Calculated properties

Within r2SCAN, IrSr2Zn in Amm2, No. 38 is found to have a 4d-projected local density of states at the Fermi level per eV per strontium atom of 0.34, a 5d-projected local density of states at the Fermi level per eV per iridium atom of 0.39 and a 3d-projected local density of states at the Fermi level per eV per zinc atom of 0.009. V6NiIr5 in P2/m was studied in r2SCAN, where its plasma energy ħω_p equals 3.66 eV, its rms Fermi velocity ⟨v_F²⟩^(1/2) equals 3.03 ×10⁵ m/s, its ρλ equals 12.6 ×10⁻¹⁶ Ω m², its smallest principal plasma frequency equals 3.02 eV, its highest plasma frequency ωp in any direction equals 4.13 eV and its ρλ product along the best axis equals 10.4 ×10⁻¹⁶ Ω m². Within HSE06, KRhHCl6 in P1 is found to have a calculated smallest direct band-gap energy Eg,dir of 1.27 eV. Within r2SCAN, Ga5Lu3Ni in P-62m, No. 189 is found to have a Ni quadrupolar coupling magnitude of 10.3 MHz and a highest Ni NQR frequency of 5.14 MHz. RhPd4Cu5 in P4/mmm was studied in r2SCAN, where its magnetization M equals 0.15 Bohr magnetons per atom. RhRu3Sc4 in I4/mmm, No. 139 was studied in r2SCAN, where its λ_dip (reflectance) equals 650 nm and its dip reflectance equals 36 %. Within HSE06, Ag2AsS4Tl in I222, No. 23 is found to have a calculated VBM–CBM gap of 1.67 eV. As2GeNi8 in C2/m, No. 12 was studied in r2SCAN, where its mean atomic volume equals 11.6 Å³/atom. I3La3Pb in I4132, No. 214 was studied in r2SCAN+rVV10, where its principal EFG component Vzz at the I site equals 6.88 ×10²¹ V/m², its I quadrupolar asymmetry parameter ηQ equals 0.14, its I quadrupolar coupling magnitude equals 114 MHz and its highest I NQR frequency equals 34.2 MHz. Within r2SCAN+rVV10, B2Bi2CaO7 in Pnma, No. 62 is found to have a second-order elastic constant C11 of 168 GPa, a second-order elastic constant C12 of 22.4 GPa, a second-order elastic constant C13 of 40.2 GPa, a second-order elastic constant C22 of 108 GPa, a second-order elastic constant C23 of 41.2 GPa and a second-order elastic constant C33 of 82.1 GPa. F6InRu in C2/m, No. 12 was studied in r2SCAN+rVV10, where its Ru quadrupolar coupling magnitude equals 182 MHz and its highest Ru NQR frequency equals 54.3 MHz. Within r2SCAN, Ag4AlIn2 in Cm, No. 8 is found to have a 4d-projected electron count per Ag site in the occupied bands of 9.8, an occupied Ag 4d band centre relative to EF of -5.20 eV, a 5s-projected electron count per In site in the occupied bands of 1.2, an occupied In 5s band centre relative to EF of -5.59 eV, a 5p-projected electron count per In site in the occupied bands of 2.3 and an occupied In 5p band centre relative to EF of -3.93 eV. P6TiY5 in C2/m, No. 12 was studied in r2SCAN, where its bulk modulus B equals 96 GPa. MgNb2S4 in Pnnm, No. 58 was studied in r2SCAN, where its bulk-to-shear modulus ratio equals 1.54, its longitudinal sound velocity equals 6.28 km s⁻¹, its S-wave velocity VS equals 3.71 km s⁻¹, its vm equals 4.11 km s⁻¹, its θD equals 466 K and its minimum lattice thermal conductivity equals 1.1 W/m·K. AlHf4InN2 in P-6m2, No. 187 was studied in r2SCAN, where its ratio of absorption cross-section to particle volume for a small sphere suspended in water at wavelengths of 400 to 700 nm equals 12 μm²/μm³ and its ratio of absorption cross-section to particle volume for a small sphere suspended in water at wavelengths of 700 to 1350 nm equals 5.4 μm²/μm³. NbV5Sb2 in P-4m2 was studied in r2SCAN, where its modulus of rigidity equals 84.4 GPa, its modulus of elasticity equals 219 GPa, its lateral contraction ratio ν equals 0.30, its D_calc equals 7.95 g/cm3, its B equals 183 GPa and its elastic anisotropy index Aᵁ equals 0.44.